Relaxed structures from a DFT study of a vacancy of Ga next to interstitial F in GaN (P63mc)

They can include metastable forms and reference structures, such as a clean host or a free molecule. Learned potentials proposed many of the starting structures, and made any amorphous part.

A periodic cell (FGa77N78, charge -4), relaxed in HSE06:
156
Lattice="11.1438 -2.7574 5.1846 -1.592 -8.2721 10.3692 6.3679 -5.5148 -10.3692" pbc="T T T"
N 7.957 -6.427 -8.432
Ga 6.372 -7.351 -7.773
N 9.582 -7.379 -5.881
N 4.79 -4.576 -5.873
N 6.372 -7.342 -5.846
N 12.734 -7.346 -5.823
Ga 9.548 -9.187 -5.186
Ga 4.756 -6.437 -5.202
Ga 7.98 -6.431 -5.198
Ga 6.37 -9.157 -5.121
Ga 11.118 -6.447 -5.147
N 4.329 -6.246 -3.451
N 8.416 -6.241 -3.45
N 6.369 -9.326 -3.271
N 6.375 -3.641 -3.26
N 9.572 -9.206 -3.234
N 12.745 -9.193 -3.238
N 15.921 -9.2 -3.247
N 11.255 -6.45 -3.206
N 3.187 -3.623 -3.199
Ga 4.808 -10.06 -2.608
Ga 7.928 -10.066 -2.605
Ga 11.148 -10.112 -2.597
Ga 14.324 -10.134 -2.627
Ga 9.582 -7.351 -2.613
Ga 12.79 -7.364 -2.567
Ga 15.934 -7.359 -2.606
Ga 4.868 -4.713 -2.573
Ga 7.88 -4.712 -2.566
F 6.373 -5.929 -1.947
N 14.301 -10.145 -0.707
N 6.366 -12.856 -0.645
N 4.76 -10.115 -0.642
N 7.969 -10.124 -0.639
N 11.142 -10.11 -0.637
N 3.178 -7.351 -0.649
N 9.562 -7.352 -0.642
N 12.763 -7.364 -0.616
N 4.735 -4.552 -0.595
N 8.009 -4.551 -0.587
N 11.158 -4.595 -0.626
N 3.175 -1.813 -0.631
Ga 4.768 -11.939 -0.016
Ga 7.972 -11.948 -0.01
Ga 11.145 -11.943 0.001
Ga 14.33 -11.946 -0.009
Ga 3.191 -9.177 0
Ga 6.367 -9.243 0.031
Ga 9.54 -9.183 -0.001
Ga 12.76 -9.206 0.025
Ga 4.789 -6.415 -0.017
Ga 7.952 -6.416 -0.013
Ga 11.154 -6.443 0.001
Ga 3.169 -3.663 -0.004
Ga 6.37 -3.696 -0.006
Ga 1.587 -0.905 -0.008
N 6.37 -7.401 0.11
Ga 14.365 -6.461 0.054
N 9.558 -14.713 1.939
N 4.77 -11.962 1.926
N 7.978 -11.975 1.942
N 14.302 -11.965 1.944
N 3.161 -3.664 1.946
N 11.126 -11.963 1.961
N 6.357 -9.328 2.023
N 3.175 -9.19 1.961
N 9.512 -9.198 1.962
N 12.629 -9.21 1.969
N 1.567 -6.434 1.953
N 4.682 -6.385 2.001
N 8.048 -6.385 2.006
N 11.166 -6.435 1.958
N 6.365 -3.677 1.965
N 9.567 -3.658 1.97
Ga 6.365 -7.37 2.284
Ga 6.367 -12.857 2.575
Ga 9.546 -12.89 2.608
Ga 12.732 -12.868 2.593
Ga 4.755 -10.137 2.618
Ga 7.952 -10.148 2.631
Ga 11.092 -10.119 2.603
Ga 14.299 -10.107 2.564
Ga 9.57 -7.352 2.6
Ga 12.778 -7.365 2.572
Ga 3.164 -7.345 2.61
Ga 1.586 -4.593 2.595
Ga 4.755 -4.584 2.599
Ga 7.973 -4.585 2.598
Ga 11.153 -4.595 2.582
Ga 3.184 -1.84 2.571
Ga 6.362 -1.846 2.595
N 14.32 -15.626 4.544
N 6.361 -12.841 4.494
N 6.366 -7.362 4.463
N 12.728 -7.356 4.542
N 1.595 -4.59 4.533
N 11.145 -4.595 4.54
N 9.541 -12.88 4.562
N 12.731 -12.864 4.551
N 1.593 -10.119 4.557
N 4.758 -10.107 4.561
N 7.969 -10.133 4.578
N 11.131 -10.124 4.562
N 3.167 -7.355 4.564
N 9.563 -7.367 4.556
N 4.78 -4.589 4.555
N 7.959 -4.585 4.556
Ga 6.366 -9.173 5.145
Ga 7.934 -6.456 5.123
Ga 4.801 -6.449 5.136
Ga 12.73 -14.703 5.185
Ga 4.778 -11.955 5.184
Ga 7.93 -11.98 5.248
Ga 11.13 -11.959 5.202
Ga 3.178 -9.192 5.199
Ga 9.545 -9.201 5.204
Ga 12.737 -9.196 5.178
Ga 1.59 -6.412 5.205
Ga 11.145 -6.439 5.178
Ga 6.364 -3.67 5.183
Ga 9.551 -3.679 5.178
N 12.766 -14.704 7.13
N 3.191 -9.18 7.15
N 6.371 -9.176 7.124
N 1.616 -6.445 7.15
N 4.791 -6.432 7.117
N 7.96 -6.448 7.094
N 11.145 -6.426 7.126
N 11.143 -11.951 7.155
N 7.972 -11.9 7.179
N 9.558 -9.174 7.151
Ga 9.521 -12.882 7.776
Ga 12.734 -12.873 7.789
Ga 1.593 -10.098 7.78
Ga 4.786 -10.121 7.757
Ga 7.958 -10.099 7.781
Ga 11.133 -10.11 7.787
Ga 6.372 -7.352 7.76
Ga 0 -7.32 7.764
Ga 3.199 -7.345 7.765
Ga 9.553 -7.338 7.77
N 4.782 -10.112 9.725
N 7.972 -10.082 9.743
N 11.144 -10.102 9.742
N 3.195 -7.355 9.724
N 6.361 -7.356 9.723
N 9.551 -7.336 9.711
Ga 7.98 -11.927 10.378
Ga 11.152 -11.948 10.375
Ga 3.194 -9.194 10.356
Ga 6.366 -9.192 10.366
Ga 9.559 -9.157 10.383
N 11.142 -11.923 12.328
N 6.356 -9.194 12.325
N 9.531 -9.193 12.331
Ga 7.961 -10.101 12.959

A periodic cell (FGa77N78, charge -3, net moment 1 μB), relaxed in HSE06:
156
Lattice="11.1438 -2.7574 5.1846 -1.592 -8.2721 10.3692 6.3679 -5.5148 -10.3692" pbc="T T T"
N 7.955 -6.429 -8.422
Ga 6.362 -7.355 -7.779
N 9.572 -7.363 -5.863
N 4.785 -4.578 -5.865
N 6.362 -7.345 -5.84
N 12.738 -7.348 -5.825
Ga 7.955 -6.437 -5.269
Ga 4.742 -6.434 -5.188
Ga 11.141 -6.441 -5.175
Ga 6.366 -9.171 -5.122
N 4.391 -6.279 -3.412
N 8.393 -6.258 -3.435
N 6.377 -9.311 -3.268
N 6.374 -3.638 -3.254
N 9.566 -9.21 -3.232
N 12.734 -9.188 -3.236
N 15.915 -9.198 -3.242
N 11.2 -6.438 -3.221
N 3.192 -3.631 -3.203
Ga 4.812 -10.054 -2.607
Ga 7.92 -10.081 -2.599
Ga 11.148 -10.125 -2.596
Ga 14.318 -10.13 -2.623
Ga 9.619 -7.4 -2.573
Ga 12.768 -7.359 -2.573
Ga 15.923 -7.358 -2.603
Ga 4.857 -4.703 -2.587
Ga 7.898 -4.622 -2.539
F 6.569 -6.021 -2.072
N 14.297 -10.137 -0.699
N 6.366 -12.861 -0.639
N 4.76 -10.116 -0.641
N 7.965 -10.124 -0.635
N 11.136 -10.109 -0.639
N 3.169 -7.355 -0.644
N 9.553 -7.35 -0.638
N 12.749 -7.358 -0.623
N 4.768 -4.579 -0.619
N 11.156 -4.592 -0.624
N 8.014 -4.538 -0.58
N 3.181 -1.823 -0.629
Ga 4.769 -11.939 -0.012
Ga 7.969 -11.949 -0.007
Ga 11.144 -11.944 0.001
Ga 14.328 -11.944 -0.006
Ga 3.19 -9.18 0.001
Ga 6.363 -9.236 0.028
Ga 9.535 -9.19 0.008
Ga 12.749 -9.203 0.02
Ga 14.355 -6.453 0.046
Ga 4.771 -6.429 -0.002
Ga 7.937 -6.409 -0.015
Ga 11.151 -6.436 0.012
Ga 3.188 -3.677 -0.014
Ga 6.373 -3.688 0.004
Ga 1.59 -0.911 -0.005
N 6.359 -7.393 0.085
N 9.558 -14.711 1.945
N 4.764 -11.962 1.935
N 7.974 -11.972 1.948
N 14.304 -11.962 1.945
N 3.169 -3.664 1.943
N 11.129 -11.959 1.96
N 6.356 -9.318 2.02
N 3.173 -9.191 1.962
N 9.516 -9.194 1.964
N 12.641 -9.206 1.963
N 1.565 -6.433 1.954
N 4.68 -6.385 2.004
N 8.044 -6.384 1.999
N 11.165 -6.433 1.962
N 6.365 -3.677 1.967
N 9.569 -3.655 1.979
Ga 6.363 -7.366 2.294
Ga 6.363 -12.855 2.572
Ga 9.549 -12.883 2.601
Ga 12.735 -12.866 2.592
Ga 4.754 -10.132 2.617
Ga 7.951 -10.139 2.624
Ga 11.099 -10.115 2.601
Ga 14.304 -10.107 2.57
Ga 12.775 -7.365 2.575
Ga 3.16 -7.346 2.613
Ga 9.567 -7.348 2.602
Ga 1.588 -4.593 2.592
Ga 4.758 -4.585 2.604
Ga 7.974 -4.585 2.602
Ga 11.154 -4.594 2.591
Ga 3.185 -1.84 2.567
Ga 6.367 -1.845 2.591
N 14.321 -15.625 4.55
N 6.366 -12.849 4.51
N 6.365 -7.358 4.463
N 12.736 -7.356 4.543
N 1.596 -4.588 4.532
N 11.146 -4.596 4.547
N 9.544 -12.874 4.559
N 12.729 -12.865 4.551
N 1.59 -10.116 4.556
N 4.759 -10.108 4.561
N 7.967 -10.123 4.574
N 11.13 -10.12 4.559
N 3.167 -7.355 4.565
N 9.564 -7.363 4.557
N 4.776 -4.584 4.558
N 7.958 -4.584 4.558
Ga 6.363 -9.167 5.145
Ga 7.934 -6.454 5.128
Ga 4.798 -6.449 5.137
Ga 12.734 -14.701 5.185
Ga 7.944 -11.957 5.221
Ga 11.137 -11.953 5.198
Ga 4.771 -11.95 5.184
Ga 3.176 -9.19 5.199
Ga 9.547 -9.195 5.201
Ga 12.734 -9.196 5.18
Ga 1.59 -6.413 5.205
Ga 11.149 -6.439 5.18
Ga 3.178 -3.676 5.185
Ga 6.365 -3.673 5.185
Ga 9.551 -3.678 5.18
N 12.744 -14.703 7.133
N 3.187 -9.181 7.149
N 6.37 -9.181 7.124
N 9.551 -9.182 7.149
N 4.788 -6.437 7.117
N 7.957 -6.445 7.098
N 11.143 -6.43 7.129
N 7.965 -11.924 7.165
N 11.141 -11.949 7.152
N 1.614 -6.447 7.15
Ga 9.537 -12.866 7.788
Ga 12.734 -12.87 7.79
Ga 1.593 -10.102 7.781
Ga 4.779 -10.11 7.762
Ga 7.955 -10.101 7.78
Ga 11.133 -10.106 7.789
Ga 6.372 -7.354 7.762
Ga -0.002 -7.324 7.768
Ga 3.195 -7.347 7.768
Ga 9.548 -7.341 7.77
N 4.781 -10.111 9.728
N 7.972 -10.084 9.739
N 11.143 -10.101 9.743
N 3.193 -7.355 9.728
N 6.361 -7.355 9.723
N 9.548 -7.336 9.711
Ga 7.986 -11.919 10.396
Ga 11.153 -11.943 10.38
Ga 3.193 -9.192 10.359
Ga 6.368 -9.189 10.367
Ga 9.558 -9.157 10.384
N 11.143 -11.926 12.332
N 6.359 -9.193 12.325
N 9.534 -9.189 12.332
Ga 7.965 -10.096 12.965

A periodic cell (FGa77N78, net moment 2 μB), relaxed in HSE06:
156
Lattice="11.1438 -2.7574 5.1846 -1.592 -8.2721 10.3692 6.3679 -5.5148 -10.3692" pbc="T T T"
N 7.969 -6.448 -8.426
Ga 6.372 -7.354 -7.787
N 4.504 -4.736 -5.923
N 6.377 -7.354 -5.825
N 9.591 -7.39 -5.83
N 12.745 -7.357 -5.829
Ga 6.365 -9.201 -5.184
Ga 4.783 -6.477 -5.165
Ga 8.001 -6.55 -5.165
Ga 11.162 -6.442 -5.185
N 6.368 -9.185 -3.231
N 9.557 -9.195 -3.232
N 12.742 -9.187 -3.229
N 15.929 -9.195 -3.245
N 4.777 -6.439 -3.226
N 7.967 -6.444 -3.232
N 11.145 -6.432 -3.231
N 3.172 -3.668 -3.224
N 6.359 -3.67 -2.898
Ga 4.777 -10.109 -2.591
Ga 7.961 -10.105 -2.592
Ga 11.152 -10.112 -2.594
Ga 14.336 -10.106 -2.594
Ga 6.369 -7.354 -2.579
Ga 9.565 -7.364 -2.585
Ga 12.742 -7.349 -2.594
Ga 15.922 -7.344 -2.644
Ga 4.721 -4.621 -2.571
Ga 8.001 -4.621 -2.571
N 6.371 -12.866 -0.632
N 4.78 -10.107 -0.641
N 7.964 -10.105 -0.642
N 11.148 -10.108 -0.639
N 14.324 -10.124 -0.637
N 3.184 -7.354 -0.641
N 6.368 -7.352 -0.635
N 9.547 -7.355 -0.637
N 12.716 -7.347 -0.638
N 4.764 -4.607 -0.619
N 7.973 -4.606 -0.619
N 11.142 -4.59 -0.636
N 3.189 -1.841 -0.635
Ga 14.323 -11.958 -0.001
Ga 4.78 -11.938 0.002
Ga 7.969 -11.942 -0.011
Ga 11.147 -11.946 -0.005
Ga 3.187 -9.192 0.003
Ga 6.37 -9.192 0.007
Ga 9.555 -9.193 0.003
Ga 12.738 -9.187 -0.002
Ga 4.774 -6.446 0.016
Ga 7.957 -6.442 0.015
Ga 11.13 -6.429 0.002
Ga 14.281 -6.382 0.019
Ga 3.179 -3.678 0.008
Ga 6.367 -3.676 -0.009
Ga 1.596 -0.925 -0.011
N 7.972 -11.948 1.946
N 3.176 -9.191 1.94
N 6.377 -9.196 1.944
N 6.369 -3.68 1.948
N 9.555 -14.706 1.955
N 4.782 -11.945 1.967
N 11.149 -11.946 1.95
N 14.33 -11.95 1.952
N 9.555 -9.192 1.956
N 12.738 -9.189 1.953
N 1.592 -6.434 1.954
N 4.778 -6.446 1.963
N 7.959 -6.437 1.961
N 11.139 -6.432 1.954
N 3.188 -3.685 1.957
N 9.554 -3.673 1.96
Ga 6.374 -12.871 2.516
Ga 9.562 -12.868 2.586
Ga 12.738 -12.867 2.588
Ga 7.956 -10.107 2.592
Ga 11.145 -10.109 2.592
Ga 14.321 -10.118 2.595
Ga 3.183 -7.363 2.607
Ga 6.369 -7.367 2.61
Ga 9.549 -7.354 2.596
Ga 12.723 -7.352 2.595
Ga 1.594 -4.6 2.594
Ga 4.783 -4.607 2.592
Ga 7.96 -4.598 2.591
Ga 11.145 -4.594 2.591
Ga 3.196 -1.851 2.584
Ga 6.372 -1.844 2.587
Ga 4.773 -10.095 2.654
N 14.336 -15.619 4.549
N 6.548 -13.003 4.492
N 9.57 -12.875 4.542
N 12.742 -12.865 4.537
N 1.579 -10.09 4.546
N 7.963 -10.108 4.548
N 11.145 -10.109 4.546
N 4.761 -9.937 4.51
N 12.736 -7.354 4.547
N 9.56 -7.349 4.549
N 1.589 -4.584 4.548
N 4.794 -4.606 4.545
N 7.971 -4.587 4.543
N 11.15 -4.598 4.542
N 3.158 -7.316 4.554
N 6.397 -7.331 4.555
F 5.337 -12.473 5.061
Ga 12.737 -14.701 5.172
Ga 8.029 -11.913 5.203
Ga 11.16 -11.946 5.183
Ga 3.204 -9.187 5.175
Ga 6.332 -9.202 5.175
Ga 9.551 -9.184 5.184
Ga 12.738 -9.193 5.188
Ga 4.782 -6.451 5.176
Ga 1.584 -6.423 5.187
Ga 7.968 -6.425 5.185
Ga 11.147 -6.434 5.186
Ga 3.205 -3.708 5.182
Ga 6.377 -3.68 5.183
Ga 9.559 -3.676 5.173
N 12.73 -14.696 7.12
N 7.962 -11.947 7.14
N 11.142 -11.945 7.136
N 3.171 -9.174 7.144
N 6.376 -9.18 7.143
N 9.55 -9.191 7.139
N 1.584 -6.424 7.143
N 4.779 -6.432 7.137
N 7.968 -6.426 7.141
N 11.148 -6.435 7.14
Ga 9.562 -12.867 7.782
Ga 12.741 -12.86 7.776
Ga 1.595 -10.098 7.782
Ga 7.955 -10.101 7.781
Ga 11.144 -10.107 7.776
Ga 4.773 -10.044 7.774
Ga 9.553 -7.352 7.775
Ga -0.001 -7.348 7.78
Ga 3.181 -7.34 7.771
Ga 6.375 -7.344 7.77
N 4.776 -10.098 9.744
N 7.958 -10.11 9.734
N 11.136 -10.101 9.731
N 6.368 -7.354 9.729
N 9.551 -7.353 9.731
N 3.187 -7.348 9.729
Ga 7.964 -11.944 10.379
Ga 11.141 -11.934 10.37
Ga 3.184 -9.185 10.37
Ga 6.369 -9.189 10.372
Ga 9.548 -9.19 10.37
N 11.142 -11.944 12.327
N 6.371 -9.191 12.326
N 9.552 -9.188 12.324
Ga 7.963 -10.107 12.964

A periodic cell (FGa77N78, charge +1, net moment 1 μB), relaxed in HSE06:
156
Lattice="11.1438 -2.7574 5.1846 -1.592 -8.2721 10.3692 6.3679 -5.5148 -10.3692" pbc="T T T"
N 7.963 -6.449 -8.424
Ga 6.367 -7.359 -7.786
N 4.511 -4.738 -5.92
N 6.37 -7.355 -5.825
N 9.569 -7.369 -5.827
N 12.738 -7.361 -5.827
Ga 6.364 -9.204 -5.184
Ga 4.773 -6.49 -5.163
Ga 7.976 -6.523 -5.162
Ga 11.156 -6.444 -5.184
N 6.367 -9.189 -3.23
N 9.555 -9.195 -3.234
N 12.739 -9.193 -3.231
N 15.924 -9.203 -3.247
N 4.774 -6.443 -3.227
N 7.96 -6.44 -3.23
N 11.142 -6.436 -3.231
N 3.171 -3.674 -3.223
N 6.358 -3.674 -2.904
Ga 15.91 -7.359 -2.651
Ga 4.777 -10.113 -2.592
Ga 7.961 -10.109 -2.596
Ga 11.148 -10.112 -2.593
Ga 14.33 -10.113 -2.595
Ga 6.366 -7.357 -2.58
Ga 9.561 -7.365 -2.588
Ga 12.736 -7.356 -2.596
Ga 4.717 -4.629 -2.568
Ga 8.004 -4.624 -2.563
N 6.371 -12.871 -0.631
N 4.78 -10.112 -0.635
N 7.965 -10.11 -0.645
N 11.144 -10.114 -0.64
N 14.318 -10.129 -0.639
N 3.183 -7.355 -0.641
N 6.367 -7.352 -0.636
N 9.545 -7.359 -0.639
N 12.713 -7.355 -0.64
N 4.763 -4.608 -0.619
N 7.971 -4.606 -0.616
N 11.14 -4.597 -0.636
N 3.187 -1.844 -0.631
Ga 11.146 -11.95 -0.003
Ga 14.323 -11.964 0.001
Ga 4.777 -11.949 -0.014
Ga 7.969 -11.946 -0.014
Ga 6.376 -9.192 -0.011
Ga 9.555 -9.196 0
Ga 12.732 -9.196 -0.002
Ga 4.772 -6.446 0.011
Ga 7.958 -6.444 0.012
Ga 11.126 -6.435 0.002
Ga 14.267 -6.401 0.026
Ga 3.176 -3.681 0.011
Ga 6.366 -3.681 -0.002
Ga 9.555 -3.676 0.014
Ga 1.592 -0.931 -0.011
N 7.972 -11.949 1.942
N 3.174 -9.192 1.938
N 6.378 -9.194 1.94
N 9.551 -14.709 1.959
N 4.779 -11.953 1.971
N 11.148 -11.95 1.95
N 14.329 -11.955 1.954
N 9.554 -9.195 1.954
N 12.736 -9.193 1.952
N 1.589 -6.437 1.954
N 4.775 -6.445 1.962
N 7.959 -6.44 1.96
N 11.138 -6.436 1.953
N 3.183 -3.685 1.96
N 6.367 -3.683 1.951
N 9.553 -3.678 1.962
Ga 6.383 -12.879 2.506
Ga 4.775 -10.103 2.536
Ga 9.564 -12.871 2.585
Ga 12.736 -12.872 2.588
Ga 7.964 -10.112 2.584
Ga 11.145 -10.114 2.59
Ga 14.317 -10.121 2.594
Ga 3.179 -7.356 2.592
Ga 6.37 -7.358 2.594
Ga 9.55 -7.357 2.595
Ga 12.719 -7.359 2.598
Ga 1.591 -4.6 2.593
Ga 4.779 -4.604 2.591
Ga 7.958 -4.599 2.59
Ga 11.142 -4.6 2.592
Ga 3.191 -1.85 2.587
Ga 6.369 -1.846 2.589
N 6.525 -12.959 4.491
N 9.573 -12.878 4.541
N 12.74 -12.87 4.538
N 1.579 -10.105 4.546
N 7.965 -10.115 4.545
N 11.146 -10.114 4.545
N 4.768 -9.816 4.453
N 9.554 -7.355 4.548
N 12.734 -7.356 4.548
N 3.173 -7.337 4.548
N 6.38 -7.343 4.548
N 1.591 -4.592 4.547
N 4.784 -4.603 4.545
N 7.962 -4.595 4.542
N 11.147 -4.603 4.543
N 14.331 -15.627 4.551
F 5.356 -12.281 5.004
Ga 12.732 -14.707 5.17
Ga 11.162 -11.95 5.183
Ga 8.044 -11.922 5.209
Ga 14.325 -11.949 5.172
Ga 3.124 -9.161 5.211
Ga 6.418 -9.168 5.209
Ga 9.565 -9.187 5.186
Ga 12.736 -9.194 5.186
Ga 1.58 -6.425 5.187
Ga 4.779 -6.437 5.184
Ga 7.97 -6.425 5.185
Ga 11.144 -6.438 5.186
Ga 3.196 -3.695 5.182
Ga 6.372 -3.681 5.183
Ga 9.555 -3.685 5.171
N 12.727 -14.701 7.121
N 7.963 -11.95 7.141
N 11.143 -11.95 7.138
N 3.173 -9.187 7.147
N 6.374 -9.191 7.146
N 9.549 -9.196 7.139
N 1.587 -6.433 7.14
N 4.777 -6.437 7.138
N 7.963 -6.436 7.138
N 11.144 -6.439 7.141
Ga 9.563 -12.874 7.783
Ga 12.734 -12.869 7.769
Ga 1.586 -10.11 7.793
Ga 7.964 -10.11 7.793
Ga 11.143 -10.111 7.777
Ga 4.774 -10.048 7.802
Ga -0.002 -7.354 7.779
Ga 9.552 -7.356 7.777
Ga 3.181 -7.34 7.779
Ga 6.373 -7.343 7.781
N 7.959 -10.114 9.739
N 11.14 -10.109 9.732
N 3.187 -7.355 9.729
N 6.366 -7.36 9.731
N 9.551 -7.357 9.731
N 4.775 -10.101 9.751
Ga 11.129 -11.94 10.373
Ga 3.179 -9.189 10.378
Ga 6.371 -9.192 10.381
Ga 9.55 -9.193 10.374
N 11.144 -11.95 12.327
N 6.369 -9.196 12.329
N 9.552 -9.193 12.327
Ga 7.961 -10.112 12.964

A periodic cell (FGa77N78, charge -1, net moment 1 μB), relaxed in HSE06:
156
Lattice="11.1438 -2.7574 5.1846 -1.592 -8.2721 10.3692 6.3679 -5.5148 -10.3692" pbc="T T T"
N 7.966 -6.445 -8.422
Ga 6.361 -7.349 -7.78
N 4.575 -4.698 -5.877
N 6.365 -7.356 -5.824
N 9.585 -7.388 -5.831
N 12.745 -7.362 -5.832
Ga 6.353 -9.191 -5.188
Ga 7.983 -6.541 -5.174
Ga 4.757 -6.401 -5.2
Ga 11.162 -6.447 -5.184
N 6.363 -9.189 -3.232
N 9.553 -9.197 -3.234
N 12.74 -9.19 -3.229
N 15.927 -9.196 -3.246
N 4.766 -6.448 -3.23
N 7.96 -6.445 -3.236
N 11.141 -6.436 -3.233
N 3.158 -3.672 -3.228
N 6.352 -3.673 -2.886
Ga 4.774 -10.113 -2.591
Ga 7.956 -10.106 -2.595
Ga 11.151 -10.113 -2.595
Ga 14.341 -10.099 -2.578
Ga 6.354 -7.351 -2.591
Ga 9.559 -7.363 -2.589
Ga 12.749 -7.349 -2.578
Ga 4.711 -4.626 -2.599
Ga 7.996 -4.621 -2.581
Ga 15.909 -7.349 -2.532
N 6.365 -12.867 -0.633
N 14.308 -10.154 -0.632
N 4.779 -10.112 -0.643
N 7.96 -10.109 -0.645
N 11.14 -10.113 -0.641
N 3.178 -7.358 -0.645
N 6.36 -7.354 -0.641
N 9.531 -7.357 -0.639
N 12.68 -7.346 -0.634
N 4.757 -4.61 -0.627
N 7.969 -4.608 -0.623
N 11.134 -4.592 -0.637
N 3.183 -1.842 -0.638
Ga 14.316 -11.963 -0.003
Ga 4.771 -11.943 0.017
Ga 7.963 -11.945 -0.011
Ga 11.145 -11.949 -0.01
Ga 3.187 -9.195 0.002
Ga 6.367 -9.194 0.003
Ga 9.552 -9.194 -0.001
Ga 12.744 -9.184 -0.014
Ga 4.766 -6.447 0.008
Ga 7.947 -6.444 0.011
Ga 11.122 -6.434 0
Ga 14.337 -6.443 -0.018
Ga 3.176 -3.681 0
Ga 6.359 -3.682 -0.018
Ga 9.551 -3.676 0.007
Ga 1.592 -0.924 -0.008
N 7.97 -11.952 1.945
N 11.147 -11.95 1.946
N 3.171 -9.192 1.935
N 6.378 -9.196 1.939
N 12.732 -9.192 1.95
N 6.364 -3.683 1.943
N 9.552 -14.71 1.952
N 14.325 -11.96 1.952
N 4.773 -11.947 1.966
N 9.553 -9.193 1.954
N 1.589 -6.435 1.952
N 4.773 -6.448 1.96
N 7.953 -6.438 1.958
N 11.127 -6.432 1.956
N 3.183 -3.686 1.954
N 9.549 -3.675 1.957
Ga 6.359 -12.864 2.528
Ga 9.562 -12.871 2.582
Ga 12.736 -12.873 2.587
Ga 7.953 -10.11 2.589
Ga 11.145 -10.111 2.587
Ga 14.32 -10.12 2.584
Ga 3.179 -7.37 2.609
Ga 6.364 -7.371 2.61
Ga 9.543 -7.354 2.595
Ga 12.721 -7.352 2.585
Ga 1.589 -4.601 2.594
Ga 4.778 -4.61 2.59
Ga 7.956 -4.599 2.59
Ga 11.14 -4.596 2.592
Ga 3.19 -1.85 2.584
Ga 6.368 -1.848 2.586
Ga 4.769 -10.103 2.653
N 14.334 -15.62 4.542
N 6.589 -12.997 4.496
N 9.597 -12.882 4.537
N 12.747 -12.872 4.533
N 1.574 -10.102 4.546
N 7.969 -10.111 4.545
N 11.145 -10.112 4.544
N 4.769 -9.886 4.492
N 12.73 -7.356 4.544
N 9.557 -7.349 4.548
N 1.581 -4.584 4.548
N 4.789 -4.606 4.544
N 7.972 -4.582 4.54
N 11.146 -4.596 4.542
N 3.149 -7.314 4.554
N 6.403 -7.32 4.555
F 5.478 -12.36 5.138
Ga 12.74 -14.708 5.185
Ga 11.174 -11.95 5.184
Ga 8.063 -11.92 5.197
Ga 3.197 -9.201 5.166
Ga 6.336 -9.196 5.17
Ga 9.553 -9.184 5.182
Ga 12.737 -9.193 5.185
Ga 4.777 -6.457 5.172
Ga 1.577 -6.424 5.185
Ga 7.969 -6.417 5.188
Ga 11.145 -6.432 5.185
Ga 3.198 -3.707 5.18
Ga 6.376 -3.682 5.187
Ga 9.558 -3.669 5.188
N 12.726 -14.697 7.118
N 7.965 -11.95 7.135
N 11.141 -11.946 7.135
N 3.165 -9.178 7.14
N 6.375 -9.183 7.14
N 9.549 -9.192 7.138
N 1.578 -6.427 7.142
N 4.775 -6.435 7.136
N 7.966 -6.426 7.141
N 11.145 -6.436 7.139
Ga 9.563 -12.873 7.782
Ga 12.741 -12.872 7.781
Ga 1.589 -10.111 7.77
Ga 7.953 -10.105 7.776
Ga 11.143 -10.111 7.777
Ga 4.767 -10.047 7.767
Ga -0.007 -7.352 7.78
Ga 9.55 -7.351 7.775
Ga 3.176 -7.345 7.766
Ga 6.374 -7.345 7.769
N 4.769 -10.103 9.74
N 7.953 -10.114 9.731
N 11.131 -10.108 9.73
N 3.182 -7.352 9.726
N 6.359 -7.367 9.727
N 9.546 -7.362 9.73
Ga 11.145 -11.95 10.367
Ga 3.178 -9.189 10.366
Ga 6.362 -9.196 10.369
Ga 9.546 -9.196 10.367
N 11.136 -11.946 12.325
N 6.366 -9.197 12.321
N 9.548 -9.192 12.321
Ga 7.959 -10.11 12.965
